First-principles data

Formula  Space group  Case  Theory  Result
Al3RuZr  Pm-3m, no. 221  -  r²SCAN  volume per atom 16 Å3/atom
CaLaPt8B2  P6/mmm  -  r²SCAN  width of the photon-energy range with hyperbolic dispersion 0.00 eV; absorptive part ε_2 of the interband dielectric function averaged from 800 to 2500 nm 38
Cu5Au6Ga  Immm  -  r²SCAN  real part of the dielectric constant at a wavelength of 633 nm -12; imaginary dielectric function ε_2(633 nm) 5.3
Ag2Bi2US6  C2/m  -  r2SCAN+rVV10  E_f -0.7 eV/atom
BiTlTeSe  R3m, no. 160  -  r2SCAN+rVV10  electron effective mass for density of states calculations 0.14 m0; effective density of states at the conduction band edge at room temperature 1.3e+18 cm^-3; ΔE to next CB 0.86 eV; m_h 0.19 m0; DOS effective mass m*_DOS (holes) 0.17 m0; effective density of states in the valence band at room temperature 1.8e+18 cm^-3
Rb2Sb2OF10  P21/c, no. 14  121Sb Mössbauer spectroscopy  r²SCAN  average isomer shift relative to InSb 9.72 mm/s
In3La7  Immm, no. 71  -  r²SCAN  second-order elastic constant C11 62.9 GPa; second-order elastic constant C12 27.0 GPa; second-order elastic constant C13 41.5 GPa; second-order elastic constant C22 86.0 GPa; second-order elastic constant C23 8.4 GPa; second-order elastic constant C33 75.4 GPa
MoZrPaO6  P-31c, no. 163  -  r2SCAN+U  unsigned quadrupole coupling constant (QCC) of Mo 1.02 MHz; Mo NQR frequency ν_NQR (highest line) 0.307 MHz; principal EFG component V_zz at the O site 4.19 ×10²¹ V/m²; (V_xx − V_yy)/V_zz at the O site 0.39; unsigned quadrupole coupling constant (QCC) of O 2.59 MHz; O NQR frequency ν_NQR (highest line) 0.756 MHz
Cu2MgBa  R-3m, no. 166  -  r²SCAN  Ba 5p orbital occupancy per atom 6.0; DOS-weighted average of E − E_F over occupied Ba 5p states -14.17 eV; Cu 3d orbital occupancy per atom 9.9; DOS-weighted average of E − E_F over occupied Cu 3d states -3.00 eV
Ac2NdCs3Te6  C2/m, no. 12  -  r2SCAN+rVV10  valence-band separation E_v1 − E_v2 0.00 eV
Cs3Br2F  Cmcm  -  r2SCAN+rVV10  effective mass of electrons 0.46 m0
zirconium disulfide  R-3m, no. 166  -  r2SCAN+rVV10  average QTAIM atomic volume of Zr 12.3 Å^3; average QTAIM atomic volume of S 28.5 Å^3
SrPt2Be2  Fddd  -  r²SCAN  Pt 5d orbital occupancy per atom 9.0; DOS-weighted average of E − E_F over occupied Pt 5d states -3.91 eV
PaLiPN  P4/nmm, no. 129  -  r²SCAN  theoretical band gap 0.3 eV
SrHfIr2Al  I-4m2  -  r²SCAN  Fermi-level density of states g(E_F) in the presence of SOC 0.52 per eV per atom
SnMnTl2Cl6  R-3, no. 148  -  r2SCAN+U+rVV10  Mn spin moment magnitude (with SOC) 4.46 μ_B
Ir2BaSi2  I4/mmm, no. 139  -  r²SCAN  Drude plasma frequency 3.37 eV; r.m.s. Fermi speed 6.63 ×10⁵ m/s; interconnect figure of merit ρλ 29.6 ×10⁻¹⁶ Ω m²; min. plasma freq. 2.88 eV; largest principal plasma frequency 4.18 eV; resistivity scaling figure of merit ρλ for the best axis 22.1 ×10⁻¹⁶ Ω m²
Au2Mn4CN  P-3m1, no. 164  -  r²SCAN  logarithmic volume derivative of the magnetic moment 0.69; incompressibility K 133 GPa
CeSe2Br2  P-1  -  r2SCAN+rVV10 shifted to the HSE06 gap  long-wavelength limit of the optical refractive index n_∞ 2.46; ε_inf 6.05; n(589 nm) 2.58; long-wavelength birefringence 0.204; birefringence at 589 nm 0.156; energy at which direct absorption first reaches 1 per micrometre 1.63 eV
C8H10Cl2O2Ru  P-1, no. 2  -  r2SCAN+rVV10  Ru 4d orbital occupancy per atom 6.7; mean energy of the filled ruthenium 4d states measured from the valence band edge -1.70 eV; H 1s orbital occupancy per atom 0.7; mean energy of the filled hydrogen 1s states measured from the valence band edge -6.43 eV; C 2p orbital occupancy per atom 2.8; mean energy of the filled carbon 2p states measured from the valence band edge -5.97 eV
Co5NiSe8  F-43m, no. 216  -  r²SCAN  saturation magnetic polarisation J_s 0.050 T; spin polarization P at the Fermi energy 64 %
BaZnAm2O5  I4/mcm  -  r²SCAN  Am 5f orbital occupancy per atom 6.2; mean energy of the filled americium 5f states measured from the valence band edge -0.93 eV; O 2p orbital occupancy per atom 5.0; mean energy of the filled oxygen 2p states measured from the valence band edge -3.67 eV
ZnMnHf2  P4/mmm, no. 123  -  r²SCAN  real part of the dielectric constant at a wavelength of 633 nm 12; imaginary dielectric function ε_2(633 nm) 23
Zn5Pd3Ba2  Ibam, no. 72  -  r²SCAN  interband part of Im ε(ω) at a photon energy of 0.5 eV 66; interband part of Im ε(ω) at a photon energy of 0.75 eV 43; interband part of Im ε(ω) at a photon energy of 1 eV 32; interband part of Im ε(ω) at a photon energy of 1.25 eV 25; interband part of Im ε(ω) at a photon energy of 1.5 eV 25; interband part of Im ε(ω) at a photon energy of 2 eV 15